DFT results

Meep, on PBEsol run on rhombohedral N4 Sc1 Ti3 (R-3m), gap: HSE06, wavelength: 193, period: 100, width: 30, height: 150 finished: wire-grid PER at 193 nm = 27.2 dB, transmittance of the wire-grid polariser at a wavelength of 193 nm = 29 %
r2SCAN meta-GGA run on trigonal In1 S3 Si1 (P-31m) finished: ion-clamped dielectric constant (r²SCAN) = 5.85